Simulation summary

HSE06+D3(BJ) predicts that orthorhombic C6H15Cl3CuN2O in Pna21 (at a pressure of 1 GPa) has a largest on-site spin moment of 0.691 Bohr magnetons.
rMGGAC predicts that orthorhombic Al2PoTe2 in Imm2 has a harmonic average of the effective mass of holes over crystal directions of 0.615 m_0.
EAM (force field) predicts that trigonal CuPd2Pt3 in P-3m1 (at a pressure of 3 GPa) has an atomic volume of 14.0 A^3/atom.
DFT-r2SCAN gives LaLuAg2O6 in R32 an atomic volume of 12.9 A^3/atom.
optB88-vdW predicts that monoclinic S4Te2Ti3 in C2/m (in the Hf3S4Te2 lattice) has a theoretical bandgap energy of 0.00 eV.
mBEEF predicts that tetragonal LaOSe2Te in P4/nmm (remark: doubtful: it includes the strain energy of another functional's geometry) has a heat of formation of -1.71 eV atom⁻¹.
DFT-r2SCAN predicts that tetragonal ordered RhPdSb0.5As0.5 in P4mm (-1% axial strain in the [110] direction) has a theoretical bandgap energy of 0.00 eV.
PET-OMat-S (machine-learned potential) gives tetragonal Co4CuIn5 in P4/mmm a K0 of 107 GPa.
DFT (LDA) predicts that tetragonal CoGa5U in P4/mmm has a density of states within about 0.2 eV of the Fermi energy of 0.622 states/eV per atom.
RPA@r²SCAN gives BiAlO3 in R3m a heat of formation of -2.32 eV atom⁻¹.
DFT-PBEsol gives hexagonal AsCa in P-62m (-0.5% axial strain in the [0001] direction) a density of states within about 0.4 eV of the Fermi energy of 0.140 states/eV per atom, a strain energy Es of 0.163 meV atom⁻¹ and a σ_uniaxial (tensile > 0) of -0.454 GPa.
SG4 gives Ba3SiS in Imma an atomic volume of 38.6 A^3/atom.
DFT-PBEsol predicts that tetragonal copper aluminum selenide in P42/m has a C13 of 3.36 GPa, a C33 of 50.62 GPa, a C44 of 2.54 GPa, a Poisson's ratio (Voigt–Reuss–Hill average) of 0.301, a speed of sound (longitudinal, polycrystalline) of 2.309 km s⁻¹ and a vt (polycrystal) of 1.233 km s⁻¹.
DFT (LDA) predicts that Rb2ScSbS4 in P2/m has a heat of formation of -1.36 eV atom⁻¹.
TPSS predicts that CaAgTe2 in P4/mmm (on the lattice of CaAgSe2) has a density of states within about 0.2 eV of the Fermi energy of 0.406 states/eV per atom and a mean Fermi speed of 5.986 10⁵ m/s.
DFT-r2SCAN gives monoclinic GePb2Te4 in P21/m a density of states within about 0.4 eV of the Fermi energy of 0.197 states/eV per atom.
PET-OMat-S (machine-learned potential) gives monoclinic Li2PbS2Se2Sn in C2 an atomic volume of 24.8 A^3/atom.
PET-OMat-S (machine-learned potential) gives Zr4PdNi in I422 a C11 of 149.0 GPa, a C12 of 115.4 GPa, a C13 of 84.89 GPa, a C33 of 162.5 GPa and a C44 of 29.09 GPa.
EAM (force field) gives orthorhombic CoTa4 in Ibam (remark: doubtful: it relaxed to a cell whose proportions differ from the given one's by over 8%; without LO-TO splitting) an ω_max(Γ) of 312 1/cm.
DFT-HSE06 predicts that tetragonal Ca2FNiO3 in P4/nmm has a heat of formation of -2.49 eV atom⁻¹.
SevenNet-l3i5 (machine-learned potential) predicts that FePd5 in P4/mmm has a heat of formation of -0.04 eV atom⁻¹.
DFT-PBEsol predicts that trigonal Bi2RbTlZn2 in P-3m1 has a C33 of 22.15 GPa, a C44 of 11.96 GPa, a Poisson's ratio (Voigt–Reuss–Hill average) of 0.285, a speed of sound (longitudinal, polycrystalline) of 2.413 km s⁻¹, a vt (polycrystal) of 1.324 km s⁻¹ and a ΘD (elastic) of 138.8 K.
EAM (force field) gives cubic Pd3W in Pm-3n a K0 of 195 GPa.
PET-OMat-S (machine-learned potential) gives tetragonal Cu6IrNi in P4/mmm (biaxial ε∥ = -1%, (001) plane) a strain energy Es of 0.789 meV atom⁻¹ and a direction-averaged in-plane stress σip (positive for tension) of -1.128 GPa.
revTPSS predicts that SbSe2 in Pa-3 has a theoretical bandgap energy of 0.00 eV.
PBEsol+DMFT gives tetragonal CaFeGe2Ir in I-4m2 (biaxial ε∥ = -0.75%, (100) plane) a largest paramagnetic-state d-shell local moment at long times of 1.321 Bohr magnetons, a maximum equal-time d-shell moment of 2.086 Bohr magnetons and a m*/m_band of 2.299.
GLLB-SC gives trigonal zirconium(IV) oxide in P3121 (in the TiO2 lattice) (remark: doubtful) a harmonic average of the effective mass of holes over crystal directions of 3.357 m_0.
r²SCAN+D3(BJ) gives triclinic C14H22CuN4 in P-1 (remark: without LO-TO splitting) an ω_max(Γ) of 3528 1/cm.
DFT-PBEsol predicts that rhombohedral Ba3O9Y4 in R3 has an atomic volume of 16.7 A^3/atom.
DFT-r2SCAN predicts that monoclinic CdCu2S2Se2Si in C2 has an average electron effective mass of 0.16 m_0.
vdW-DF-cx predicts that monoclinic Au4HfZn in C2/m has a density of states within about 0.2 eV of the Fermi energy of 0.306 states/eV per atom.
DFT-PBEsol predicts that hexagonal AgZnZr in P-62m has a density of states within about 0.2 eV of the Fermi energy of 0.813 states/eV per atom, a Voigt–Reuss–Hill shear modulus of 31.44 GPa, a polycrystalline Young's modulus (Hill) of 86.77 GPa, a C11 of 150.8 GPa, a C12 of 102.1 GPa and a C13 of 105.2 GPa.